Calculated properties

Calculations on Ti3Hf2C2N3 [#44] (+1% biaxial strain parallel to (001)) with r2SCAN yield a density of states within about 0.2 eV of the Fermi level of 0.329 states/eV per atom, an energy relative to the unstrained cell of 3.779 meV/atom and a mean in-plane stress, positive in tension of 5.867 GPa.